r²SCAN gives trigonal Cd3Cu3S2Se4 (space group P-3m1) (remark: doubtful) a DOS within ~0.4 eV of EF of 0.355 states/eV per atom. r²SCAN gives tetragonal Be5Se2Te3 (space group I-4m2) (remark: without LO-TO splitting) an ω_max(Γ) of 561 cm⁻¹. HSE predicts that orthorhombic BrI2LiNa2 (space group Cmcm) has a theoretical E_gap of 4.83 eV. M08-HX gives trigonal Ca2MgSe3 (space group P-3m1) (lattice fixed to that of Ca2MgS3) a theoretical E_gap of 4.98 eV. rVV10 gives B2ClBr5 (space group Pm) (at 4 GPa) (remark: without LO-TO splitting) an ω_max(Γ) of 858 cm⁻¹. GGA-PBEsol gives monoclinic AuNi4 (space group C2/m) an atomic volume of 12.0 Å³ per atom. GGA-PBEsol gives tetragonal CuHf2Pd (space group P4/mmm) a lowest optical phonon frequency at Γ (imaginary shown as negative) of 83.63 cm⁻¹. WC gives tetragonal AlGa2N3 (space group I-4m2) (-1.6% [110] uniaxial strain) a strain energy of 1.482 meV/atom and a uniaxial tensile stress (negative in compression) of -2.608 GPa. GGA-PBEsol predicts that trigonal CGaHfTa (space group P-3m1) (-1% isotropic strain within the (11-20) plane) (remark: without LO-TO splitting) has an ω_max(Γ) of 681 cm⁻¹. r²SCAN gives orthorhombic Ge3PtSr (space group Fmm2) an atomic volume of 20.6 Å³ per atom. PET-OMat-S (machine-learned potential) predicts that Cu2NiSnO4 (space group P2/m) has a lowest optical phonon frequency at Γ (imaginary shown as negative) of 20.99 cm⁻¹. r²SCAN+rVV10 gives monoclinic Cr5Cu (space group P2/m) a DOS within ~0.4 eV of EF of 0.889 states/eV per atom. GGA-PBEsol predicts that TiWAl (space group I4mm) has an orientation-averaged ρλ product of 11.23 10⁻¹⁶ Ω m², a product of resistivity and electron mean free path in the ab plane of 8.959 10⁻¹⁶ Ω m², an out-of-plane (c-axis) ρλ product of 22.84 10⁻¹⁶ Ω m² and a ν (Hill average) of 0.383. HSE predicts that CsInSe (space group Cmcm) has a lowest optical phonon frequency at Γ (imaginary shown as negative) of 36.59 cm⁻¹. GGA-PBEsol predicts that tetragonal Br4Cu2Zn (space group P-42m) (at 3 gigapascals) has an atomic volume of 22.4 Å³ per atom. PET-OMat-S (machine-learned potential) predicts that Mg2B (space group P-3m1) has a second-order elastic constant C44 of 21.70 GPa, a ν (Hill average) of 0.220, a polycrystalline longitudinal elastic wave velocity vl of 7.513 km/s, a vt (polycrystal) of 4.501 km/s and a Debye temperature from elastic constants of 589.8 K. HSE gives Ta4Cu (space group Fmmm) a formation energy from the elements of 0.08 eV atom⁻¹. GGA-PBEsol predicts that tetragonal BaNiSn3 (space group I4mm) (-1% isotropic strain within the (001) plane) has a DOS within ~0.2 eV of EF of 0.346 states/eV per atom, a strain energy of 1.929 meV/atom and a mean in-plane normal stress in the tension-positive convention of -1.309 GPa. HSEsol gives cubic GaPt7 (space group Fm-3m) (remark: doubtful) a DOS within ~0.2 eV of EF of 0.927 states/eV per atom. MACE-MPA-0 (machine-learned potential) predicts that ScAu4 (space group I4/m) has an atomic volume of 18.2 Å³ per atom. WC predicts that cubic Ta3Zn (space group Pm-3n) has a DOS within ~0.2 eV of EF of 1.285 states/eV per atom. r²SCAN gives rhombohedral Al2PSb (space group R3m) (+2.25% [0001] uniaxial strain) an atomic volume of 25.1 Å³ per atom. PET-OMat-S (machine-learned potential) gives Ag2SnGeTe4 (space group Fmm2) a formation energy from the elements of -0.11 eV atom⁻¹. LAK gives MgHfPtZn (space group F-43m) (at 15 GPa) a DOS within ~0.2 eV of EF of 0.361 states/eV per atom and a mean magnitude of the group velocity on the Fermi surface of 4.357 10⁵ m/s. PBEsol+SOC predicts that tetragonal Co8Pd (space group I4/mmm) has a DOS within ~0.2 eV of EF of 1.115 states/eV per atom, a largest atomic spin magnetic moment of 1.698 μB and a max. abs. orbital moment on a single atom of 0.081 μB. HSE predicts that In2Ga3Sb3As2 (space group R3m) has a formation energy from the elements of -0.26 eV atom⁻¹. HSE predicts that cubic NiTa3 (space group Pm-3n) (remark: doubtful: it includes the strain energy of another functional's geometry) has a formation energy from the elements of -0.04 eV atom⁻¹. GGA-PBEsol gives trigonal Al3Pt (space group P-3m1) (remark: doubtful) a free-carrier plasma energy in the c direction of 6.348 eV. DFT-LDA predicts that monoclinic AlAs2Ga2N (space group Cm) has a DOS within ~0.2 eV of EF of 0.030 states/eV per atom. r²SCAN predicts that orthorhombic Cd3MgSTe3 (space group Amm2) has an atomic volume of 32.2 Å³ per atom. GGA-PBEsol predicts that WC-type HfS (+1.2% isotropic strain within the (11-20) plane) has an atomic volume of 16.9 Å³ per atom. PET-OMat-S (machine-learned potential) gives hexagonal AsCTiW (space group P-6m2) an atomic volume of 13.3 Å³ per atom.